DFT results

With rev-vdW-DF2 on r²SCAN+rVV10 geometries, we obtain for the reaction Si-C + HCl → Si-Cl + H-C of one molecule with one Si-C bond in hydrogenated amorphous silicon carbide (SiC:H) with 42% H (modelled as Si40C44H60) (mean over 3 typical bonds) (remark: the same calculation in r2SCAN+rVV10 missed its lab check on reaction energies; the glass is a bond-switching model; many such bonds gave no path) an energy of reaction from the separated gas molecule and glass, negative when energetically favored of 0.90 eV.